In4PAsSb2 (Pmm2) (at 6 GPa) was studied in MS1, where its volume equals 28.2 Å^3/atom.